Computed values

Within r²SCAN+rVV10, the reaction GeCl4(g) → GeCl3* + Cl* (dissociative adsorption; GeCl3 goes to the Sn atom and Cl to the Ge atom) at neighbouring atoms of two dimers in one row (bare Ge and bare Sn) on otherwise H-covered Ge(001) with a (2×1) reconstruction (slab model with a 2.56 nm² lateral cell) is found to have a length of the new Ge-Sn bond in the product of 2.64 Å and a length of the new Cl-Ge bond in the product of 2.19 Å.